| compound | case | functional | remark | result |
|---|---|---|---|---|
| complex of hydrogen with silicon-site platinum close to where SiO2 meets (001)-oriented Si | d_int = 3.6 Å (in Si, from interface #1) | DFT (r2SCAN) | one site in one model; not checked against measurements | Fermi energy relative to the Si VBM at which charge states +1 and 0 are equally stable 0.05 eV; Fermi energy relative to the Si VBM at which charge states 0 and -1 are equally stable 0.40 eV |
| an O vacancy near the interface of Si2N2O on Si(001) | 1.9 Å into the amorphous Si2N2O from interface 1, at a site bonded to 2 Si | TASK | one site in one model; a metastable level in HSE06; the same calculation in HSE06 missed its lab check | Fermi energy relative to the Si VBM at which charge states +2 and +1 are equally stable 0.14 eV |
| O vacancy near the interface of HfO2/SiO2 on Si(001) (model 2) | second SiO2/HfO2 interface (3), 1.6 Å into the amorphous SiO2, mixed site with 1 Hf and 2 Si bonds | HISS | one site in one model; a metastable level in HSE06; the defect moves or rebonds away from this site; not converged with the cell's size; the same calculation in HSE06 missed its lab check | Fermi energy relative to the Si VBM at which charge states +2 and +1 are equally stable 1.26 eV |
| silicon vacancy (V_Si) in the vicinity of the Si(001)-HfO2 interface | 0.3 Å into the Si from interface 2, the lower (001) face of Si against HfO2, at a site bonded to 2 O + 2 Si | DFT (r2SCAN) | one site in one model; one charge is only metastable; includes a wider rearrangement of the stack; the same calculation in HSE06 missed its lab check | Fermi energy relative to the Si VBM at which charge states +2 and 0 are equally stable -0.10 eV; Fermi energy relative to the Si VBM at which charge states 0 and -1 are equally stable 0.98 eV |